First-principles data

Within LDA, Fe7Co5Ni2 (space group P4/mmm) is found to have an electronic density of states near the Fermi level (within about 0.4 eV) of 1.226 states/eV per atom, a DOS spin polarization near EF of -72.27 % and a largest local spin magnetic moment μ_spin of 2.662 μ_B. hexagonal NaH3PNO3 (space group No. 173) was studied in HISS, where its calculated largest spacing between adjacent energy levels near the Fermi level equals 8.077 eV and its calculated HOMO-LUMO energy gap ΔEHL equals 8.077 eV. Within r2SCAN+rVV10, Sn8Te5S3 (space group Cm) is found to have a volume per atom of 30 Å³/atom. Neutral V(Hf) in tetragonal HfNi9Si2 (space group No. 123) (48-atom simulation cell) was studied in r²SCAN, where its mean radial shift ⟨Δr⟩ of the defect's first neighbours (negative if inward) equals -0.082 angstrom and its greatest distance moved by any host atom equals 0.158 angstrom. Within MS2, Te(Al) in CaTi2O4-type MgAl2O4 (substitution level 1/12) (remark: doubtful) is found to have a calculated largest spacing between adjacent energy levels near the Fermi level of 1.774 eV. Neutral V(W) (site 1 of 2) in orthorhombic WIr2Rh (space group No. 38) (32-atom simulation cell) was studied in PBEsol, where its electronic density of states near the Fermi level (within about 0.4 eV) equals 0.607 states/eV per atom. Neutral O(i) in monoclinic Sr5Ca2 (space group No. 12) (28-atom simulation cell) was studied in PBEsol, where its electronic density of states near the Fermi level (within about 0.4 eV) equals 1.253 states/eV per atom. RbNaCuSb (space group P21/m) was studied in HSE06, where its CBM effective mass equals 0.27 mₑ. Within HSE06, the (100) facet of orthorhombic CaMn2NP (space group No. 63) (3.6-Å-thick slab) is found to have an electronic density of states near the Fermi level (within about 0.2 eV) of 0.152 states/eV per atom, a DOS spin polarization near EF of 93.73 % and a largest local spin magnetic moment μ_spin of 3.800 μ_B. Al(Ga) (5-fold site) in tetragonal LaZnGa3 (space group No. 107) (substitution level 1/15) was studied in WC (remark: doubtful: it includes the strain energy of another functional's geometry), where its substitutional energy equals 0.3 eV. Within r²SCAN, the (100) surface of YNiCuSi2 (space group I-4m2) (11.8 Å film) is found to have a work function Φ of 4.3 eV. C(N) (site 1 of 2) in hexagonal Ti4GeN3 (space group No. 194) (16.7% C doping) was studied in r2SCAN+SOC, where its electronic density of states near the Fermi level (within about 0.4 eV) equals 0.405 states/eV per atom. A 2D slab of trigonal CrSCl (space group No. 156) (1L) was studied in LDA (remark: doubtful), where its electron affinity χ equals 5.3 eV. Within PET-MAD-S 1.6 (machine-learned potential), the (110) facet of orthorhombic MgY3Pd2CuAl2 (space group No. 38) (3.8-Å-thick slab) is found to have a surface energy γ of 1.4 J/m². The (100) surface of Pd2CuAl (space group I4/mmm) (10.0 Å film) was studied in r2SCAN+D3(BJ)-ATM, where its work function Φ equals 4.6 eV. Within vdW-DF2, MgGa2Te4 (space group R-3m) is found to have a calculated HOMO-LUMO energy gap ΔEHL of 0.000 eV. Within r2SCAN+SOC, neutral V(C) (next to 1 Hf, 3 Nb and 2 Ta) in monoclinic HfTa2Nb2C5 (space group No. 12) (supercell size: 30 atoms, reference: pure elements) (remark: doubtful: it includes the strain energy of another functional's geometry) is found to have a defect formation enthalpy ΔHf of 0.7 eV. Within rMS-RPBEl, neutral V(Te) (next to 1 Mg and 3 Zn) in monoclinic MgZn3S2Te2 (space group No. 6) (supercell size: 32 atoms, reference: pure elements) (remark: doubtful: it includes the strain energy of another functional's geometry) is found to have a defect formation enthalpy ΔHf of 2.2 eV. Within PBEsol, Sb(Sn) in triclinic La8CuSn2 (space group No. 2) (substitution level 1/6) is found to have an electronic density of states near the Fermi level (within about 0.4 eV) of 1.189 states/eV per atom. Within r²SCAN, Fe(V) (site 2 of 3) in monoclinic NbV3O8 (space group No. 8) (16.7% Fe doping) is found to have an electronic density of states near the Fermi level (within about 0.4 eV) of 0.247 states/eV per atom, a DOS spin polarization near EF of 34.74 %, a cell spin magnetic moment of 10.45 μ_B and a largest local spin magnetic moment μ_spin of 3.821 μ_B. Ga(Sn) (next to 2 Ag, 6 Cu and 4 Ni) in monoclinic Ni4AgCu4Sn3 (space group No. 8) (substitution level 1/9) was studied in HSE06, where its electronic density of states near the Fermi level (within about 0.4 eV) equals 0.318 states/eV per atom. Sn(Si) (site 5 of 5) in trigonal HfCo2NiSi5 (space group No. 156) (substitution level 1/20) was studied in r²SCAN, where its substitutional energy equals 1.1 eV. Within rVV10, neutral Sb(In) (site 1 of 2) in triclinic BiIn2Sb3Te9 (space group No. 1) (supercell size: 30 atoms, reference: pure elements) is found to have a defect formation enthalpy ΔHf of 0.3 eV. Within HSE06, rhombohedral CoPtNiAl (space group No. 160) (remark: doubtful: it includes the strain energy of another functional's geometry) is found to have a ΔEf of -0.3 eV/atom.